Computed values

## orthorhombic BaMgMnTe$_3$ (#63), at a temperature of 300 K
r²SCAN+rVV10 results
lattice thermal conductivity: 1.1 W/(m K)
isotopically pure lattice thermal conductivity: 1.1 W/(m K)
lattice thermal conductivity in 100 nm grains: 0.88 W/(m K)
lattice thermal diffusivity: 0.84 mm²/s
isochoric heat capacity: 1.30 MJ/(m³ K)
heat capacity weighted anharmonic linewidth percent of frequency: 4.6

## triclinic Cu$_3$Nb$_2$O$_8$ (#2)
r²SCAN and HSE06 results
highest polar longitudinal frequency: 865 cm-1

## NdOCl (P4/nmm), electrons
HSE06 results
Seebeck coefficient at 900 K (doping 1e+18 per cm³): -556 μV/K
Seebeck coefficient at 900 K (doping 1e+19 per cm³): -360 μV/K
Seebeck coefficient at 900 K (doping 1e+20 per cm³): -180 μV/K
Seebeck coefficient at 900 K (doping 1e+21 per cm³): -114 μV/K

## monoclinic K$_2$ZnBr$_4$ (#4)
r²SCAN+rVV10 results
highest phonon frequency: 240 cm-1
highest longitudinal phonon frequency at gamma: 240 cm-1
mean phonon frequency: 103 cm-1
Debye temperature of the mean phonon frequency: 198 K
widest phonon gap: 28 cm-1
zero point energy: 19.2 meV/atom

## spinel Ho$_2$CdS$_4$
r²SCAN+rVV10 and r²SCAN results
strongest infrared line: 189 cm-1
strongest infrared line's intensity: 1971 km/mol
total infrared intensity: 3007 km/mol
highest polar longitudinal frequency: 329 cm-1

## FeOCl-type TiNI
r²SCAN+SOC results
remark: The undoped crystal's own electrons and holes change the coefficient by 10 μV/K or more up to 10¹⁹ per cm³ at 300 K, up to 10²⁰ at 600 K and up to 10²⁰ at 900 K, and the second set's often at heavier doping and lower temperature too. Those values, of which some even have their sign reversed, hang on the gap, and on giving electrons and holes the same relaxation time. r2SCAN usually makes a gap too narrow. HSE06 gives these bands a gap of 0.47 eV
undoped conductivity over relaxation time (a, 300 K): 1.4 ×10¹⁸ per Ω m s
undoped conductivity over relaxation time (a, 600 K): 4.6 ×10¹⁸ per Ω m s
undoped conductivity over relaxation time (a, 900 K): 9.8 ×10¹⁸ per Ω m s
undoped conductivity over relaxation time (b, 300 K): 1.7 ×10¹⁸ per Ω m s
undoped conductivity over relaxation time (b, 600 K): 3.7 ×10¹⁸ per Ω m s
undoped conductivity over relaxation time (b, 900 K): 6.1 ×10¹⁸ per Ω m s

## rhombohedral Li$_3$Y$_3$HfS$_8$ (#166)
r2SCAN results
rms displacement at 298 K (Li, c): 0.166 Å
rms displacement at 298 K (Li, perpendicular to c): 0.197 Å
rms displacement at 298 K (Y, c): 0.114 Å
rms displacement at 298 K (Y, perpendicular to c): 0.081 Å
rms displacement at 298 K (Hf, c): 0.104 Å
rms displacement at 298 K (Hf, perpendicular to c): 0.082 Å

## monoclinic Ge$_3$F$_8$ (#14), CB electrons
HSE06+SOC results
highest power factor over relaxation time (300 K): 17 ×10¹⁰ W/(m K² s)
highest power factor over relaxation time (600 K): 35 ×10¹⁰ W/(m K² s)
highest power factor over relaxation time (900 K): 44 ×10¹⁰ W/(m K² s)

## LaMg2TaN4 (Pmn21)
r2SCAN results
volume: 15 Å³/atom

## tetragonal Ge$_5$Te$_4$Se (#139)
r²SCAN+SOC results
remark: The undoped crystal's own electrons and holes change the coefficient by 10 μV/K or more up to 10¹⁸ per cm³ at 300 K, up to 10¹⁹ at 600 K and up to 10²⁰ at 900 K, and the second set's often at heavier doping and lower temperature too. Those values hang on the gap, and on giving electrons and holes the same relaxation time. r2SCAN usually makes a gap too narrow. HSE06 gives these bands a gap of 0.25 eV
undoped carriers of each sign (300 K): 1.4e+18 per cm³
undoped carriers of each sign (600 K): 1.4e+19 per cm³
undoped carriers of each sign (900 K): 5.1e+19 per cm³

## tetragonal V$_5$RhSi$_2$ (#115)
r2SCAN results
phonon energy below which half of the resistivity at 77 K lies: 24 meV

## trigonal Ba$_3$In$_2$WO$_9$ (#164), free holes
HSE06+SOC results
highest power factor over relaxation time (300 K): 19 ×10¹⁰ W/(m K² s)
highest power factor over relaxation time (600 K): 35 ×10¹⁰ W/(m K² s)
highest power factor over relaxation time (900 K): 42 ×10¹⁰ W/(m K² s)